DFT results

At the GGA-PBEsol level, ordered K1.5Na0.5CrO4 [P-3m1, #164] ((10-10) in-plane biaxial strain of -1%) shows an energy relative to the unstrained cell of 0.899 meV/atom and a mean in-plane stress, positive in tension of -0.691 GPa.
At the PBE+D3(BJ) level, ordered WSe1.75Te0.25 [P3m1, #156] ((0001) in-plane biaxial strain of -3.6%) shows an energy relative to the unstrained cell of 40.20 meV/atom and a mean in-plane stress, positive in tension of -9.386 GPa.
According to SevenNet-l3i5 (machine-learned potential), PtNi3GeSi3 [Pm, #6] (under uniaxial strain of +3% in the [100] direction) has an energy relative to the unstrained cell of 3.145 meV/atom and a uniaxial stress, positive in tension of 2.419 GPa.
According to PET-OMAD-S (machine-learned potential), Pb2SnNb3O9 [P-3m1] (+1.6% biaxial strain in the (0001) plane, other dimensions held) has an energy relative to the unstrained cell of 8.021 meV/atom and a mean in-plane stress, positive in tension of 5.972 GPa.
At the GGA-PBEsol level, InAlO3 [R32, #155] ((11-20) in-plane biaxial strain of -0.8%) shows an energy relative to the unstrained cell of 1.522 meV/atom and a mean in-plane stress, positive in tension of -2.655 GPa.
According to PET-OMat-S (machine-learned potential), Ag4CuInSn2 [Pm, #6] ((010) in-plane biaxial strain of -1%) has an energy relative to the unstrained cell of 0.746 meV/atom and a mean in-plane stress, positive in tension of -0.583 GPa.
At the GFN1-xTB (tight binding) level, a sheet of W3MoS8 (+2% uniaxial strain in its plane, at right angles to a shortest lattice vector) shows an energy relative to the unstrained cell of 3.707 meV/atom and a uniaxial stress, positive in tension of 1.936 N/m.
According to GGA-PBE, wurtzite aluminum phosphide [P63mc, #186] ((0001) in-plane biaxial strain of +2%, no out-of-plane cell relaxation) has an energy relative to the unstrained cell of 10.17 meV/atom and a mean in-plane stress, positive in tension of 3.679 GPa.
According to PBE+D3(BJ), indium(III) sulfide [R-3m, #166] ((0001) in-plane biaxial strain of -1.5%) has an energy relative to the unstrained cell of 4.594 meV/atom and a mean in-plane stress, positive in tension of -2.214 GPa.
At the r2SCAN+D4 level, A-type lanthana ((10-10) in-plane biaxial strain of -0.75%) shows an energy relative to the unstrained cell of 0.841 meV/atom and a mean in-plane stress, positive in tension of -0.941 GPa.
According to GGA-PBE, Al2SnO5 [P-1, #2] ((001) in-plane biaxial strain of +1.6%, no out-of-plane cell relaxation) has an energy relative to the unstrained cell of 4.790 meV/atom and a mean in-plane stress, positive in tension of 4.497 GPa.
According to PET-OMat-S (machine-learned potential), a 2D sheet of WSeTe (uniaxial strain εxx = +1.5%, x ∥ shortest lattice vector) has an energy relative to the unstrained cell of 1.834 meV/atom and a uniaxial stress, positive in tension of 1.102 N/m.
At the MACE-MPA-0+D3(BJ) (machine-learned potential) level, SrPbZr2O6 [Pmm2] (-3.6% uniaxial strain along [010]) shows an energy relative to the unstrained cell of 11.12 meV/atom and a uniaxial stress, positive in tension of -6.157 GPa.
According to MACE-MPA-0 (machine-learned potential), NbAlN2 [P-3m1, #164] ((0001) in-plane biaxial strain of +2.4%) has an energy relative to the unstrained cell of 20.90 meV/atom and a mean in-plane stress, positive in tension of 13.30 GPa.
At the PET-MAD-S 1.6 (machine-learned potential) level, ordered Ga0.25Al0.75N [P3m1, #156] ((0001) in-plane biaxial strain of -1%) shows an energy relative to the unstrained cell of 3.012 meV/atom and a mean in-plane stress, positive in tension of -4.605 GPa.
At the SevenNet-l3i5 (machine-learned potential) level, ordered InGa0.5Al0.5O3 [P-6m2, #187] (under uniaxial strain of +1.6% in the [0001] direction) shows an energy relative to the unstrained cell of 1.818 meV/atom and a uniaxial stress, positive in tension of 3.158 GPa.
At the BKS (force field) level, α-quartz silica (under uniaxial strain of +0.75% in the [0001] direction) shows an energy relative to the unstrained cell of 0.229 meV/atom and a uniaxial stress, positive in tension of 0.759 GPa.
At the SevenNet-0 (machine-learned potential) level, tetragonal SRO [I4/mcm, #140] (under uniaxial strain of +1.2% in the [100] direction) shows an energy relative to the unstrained cell of 0.656 meV/atom and a uniaxial stress, positive in tension of 1.402 GPa.
According to GGA-PBE, chalcopyrite copper aluminum ditelluride (under uniaxial strain of -1.2% in the [110] direction) has an energy relative to the unstrained cell of 0.866 meV/atom and a uniaxial stress, positive in tension of -0.802 GPa.
At the MEAM (force field) level, cubic niobium monocarbide ((001) in-plane biaxial strain of +1.5%) shows an energy relative to the unstrained cell of 9.156 meV/atom and a mean in-plane stress, positive in tension of 7.992 GPa.
At the PET-MAD-S 1.6 (machine-learned potential) level, Sr2TiNbO6 [P4/mmm] (+0.5% biaxial strain in the (001) plane) shows an energy relative to the unstrained cell of 0.745 meV/atom and a mean in-plane stress, positive in tension of 1.875 GPa.
According to PET-OMat-S (machine-learned potential), La2NiO4 [Fmmm] (+1.2% biaxial strain in the (110) plane) has an energy relative to the unstrained cell of 2.794 meV/atom and a mean in-plane stress, positive in tension of 2.664 GPa.
At the GGA-PBEsol level, tetragonal PbTiO3 [P4mm] (-2% biaxial strain in the (001) plane) shows an energy relative to the unstrained cell of 2.508 meV/atom and a mean in-plane stress, positive in tension of -1.796 GPa.
According to PW91, silver sulphide [Cmcm, #63] ((001) in-plane biaxial strain of -1.6%) (remark: doubtful: it relaxed to a cell whose proportions differ from the given one's by over 8%) has an energy relative to the unstrained cell of 3.416 meV/atom and a mean in-plane stress, positive in tension of -1.557 GPa.